Calculated properties

HfPtSi (space group F-43m); DFT (r2SCAN); orientationally averaged effective hole mass (harmonic average): 0.401 mₑ; polycrystalline shear modulus in the Voigt-Reuss-Hill approximation: 74.55 GPa; Hill-averaged Young's modulus: 196.1 GPa; ΔE relative to Pnma: 40.65 meV/atom; VRH Poisson's ratio: 0.315
SnHfO3 (space group R3m); r²SCAN-L; orientationally averaged effective hole mass (harmonic average): 0.960 mₑ
ZnGaAlSO3 (space group P1); DFT (r2SCAN) (remark: doubtful); orientationally averaged effective hole mass (harmonic average): 1.808 mₑ
PbGeO4 (space group I41md); r²SCAN+rVV10; orientationally averaged effective hole mass (harmonic average): 1.493 mₑ
CaTlInBrCl3 (space group Cm); optPBE-vdW; orientationally averaged effective hole mass (harmonic average): 1.729 mₑ; enthalpy of mixing ΔH_mix from the Cm end members CaTlInBr4 and CaTlInCl4: 8.169 meV/atom
ordered AsSbS1.5Se1.5 (space group R3m); DFT-LDA; orientationally averaged effective hole mass (harmonic average): 0.434 mₑ
ordered AlSiAs0.5P0.5 (space group Cm); r²SCAN+D3(BJ); orientationally averaged effective hole mass (harmonic average): 0.279 mₑ; enthalpy of mixing ΔH_mix from the P3m1 end members AlSiP and AlSiAs: 1.232 meV/atom
Tl3CO3F (space group P63/m); SG4; orientationally averaged effective hole mass (harmonic average): 2.092 mₑ
LaScGe2O7 (space group C2); DFT (PBEsol) (remark: doubtful); orientationally averaged effective hole mass (harmonic average): 1.711 mₑ
Ag2In2GeO6 (space group C2/m); DFT (PBEsol); orientationally averaged effective hole mass (harmonic average): 1.685 mₑ; polycrystalline shear modulus in the Voigt-Reuss-Hill approximation: 30.04 GPa; Hill-averaged Young's modulus: 81.34 GPa; VRH Poisson's ratio: 0.354; polycrystalline longitudinal sound velocity: 4.568 km s⁻¹; S-wave velocity of the polycrystalline material: 2.173 km s⁻¹
ordered Ba0.5Ca0.5O (space group P63/mmc); r²SCAN+D3(BJ)-ATM; orientationally averaged effective hole mass (harmonic average): 0.881 mₑ
RbCdIrBr4Cl2 (space group C2); DFT-LDA; orientationally averaged effective hole mass (harmonic average): 1.822 mₑ; enthalpy of mixing ΔH_mix from the P312 end members RbCdIrCl6 and RbCdIrBr6: -2.192 meV/atom; highest zone-center phonon frequency of the computed cell: 336.8 cm-1